DFT results

With HISS, we obtain for NbRuPt2 (P4/mmm) a density of states within about 0.4 eV of the Fermi level of 0.454 states/eV per atom.
Calculations on Bi substituting for Ti in HfTi4N4 (I4/m) (1 in 16) with r²SCAN+SOC yield a density of states within about 0.4 eV of the Fermi level of 0.449 states/eV per atom.
With LDA, we obtain for the neutral point defect Zn(Ca) in hexagonal ordered CaMg0.5Zn1.5 (#194) (36-atom simulation cell) a density of states within about 0.4 eV of the Fermi level of 0.535 states/eV per atom.
With TM, we obtain for trigonal HfV8MoW2 (#156) a density of states within about 0.4 eV of the Fermi level of 0.735 states/eV per atom.
Calculations on the point defect N(C) (next to 2 Hf, 1 Mo and 3 Zr) in triclinic HfZr2MoC4 (#2) (substitution level 1/16) with GGA-PBEsol yield a density of states within about 0.4 eV of the Fermi level of 0.327 states/eV per atom.
With vdW-DF-cx, we obtain for tetragonal Ti2MnFeRh2Al2 (#115) a density of states within about 0.4 eV of the Fermi level of 0.691 states/eV per atom, a spin polarisation near the Fermi level of -47.04 % and a largest spin moment on one atom of 0.900 μB.
With HSE, we obtain for the neutral point defect v(Pd) (5-fold site) in tetragonal Sr2Pd3AgBi4 (#115) (30-atom simulation cell) a density of states within about 0.4 eV of the Fermi level of 0.402 states/eV per atom.
With GGA-PBEsol, we obtain for the point defect Pb(In) (6-fold site) in trigonal Ni2Ag2In5Bi (#156) (substitution level 1/15) a density of states within about 0.4 eV of the Fermi level of 0.431 states/eV per atom.
Calculations on Cu4In3Sn (Pmm2) with r²SCAN+SOC yield a density of states within about 0.4 eV of the Fermi level of 0.304 states/eV per atom.
With GGA-PBEsol, we obtain for the neutral point defect v(Ga) (2-fold site) in tetragonal MnGa3 (#136) (32-atom simulation cell) a density of states within about 0.4 eV of the Fermi level of 0.490 states/eV per atom, a spin polarisation near the Fermi level of 13.11 %, a net spin moment of the cell of 3.929 μB and a largest spin moment on one atom of 0.917 μB.
With rev-vdW-DF2, we obtain for tetragonal NbPd9Ag2 (#123) a density of states within about 0.4 eV of the Fermi level of 0.846 states/eV per atom.
With r²SCAN, we obtain for the point defect Co(Nb) in hexagonal Nb3Se4 (#176) (substitution level 1/12) a density of states within about 0.4 eV of the Fermi level of 0.344 states/eV per atom, a spin polarisation near the Fermi level of -0.59 %, a net spin moment of the cell of 1.917 μB and a largest spin moment on one atom of 1.791 μB.
Calculations on HfZrW2Ag2 (Imma) with BEEF-vdW yield a density of states within about 0.4 eV of the Fermi level of 0.526 states/eV per atom.
Calculations on Ag2Cu (P3m1) with HSEsol yield a density of states within about 0.4 eV of the Fermi level of 0.221 states/eV per atom.
Calculations on Pt5Cu3 (R-3m) with HSE yield a density of states within about 0.4 eV of the Fermi level of 0.447 states/eV per atom, a shear modulus (Hill average) of 83.84 GPa, a Young's modulus (Hill average) of 223.4 GPa, an elastic constant C11 of 379.7 GPa, an elastic constant C12 of 151.9 GPa and an elastic constant C13 of 147.7 GPa.
With HSE, we obtain for the neutral point defect v(Al) (next to 9 Al and 2 Ru) in orthorhombic RuRhAl12 (#38) (28-atom simulation cell) a density of states within about 0.4 eV of the Fermi level of 0.237 states/eV per atom.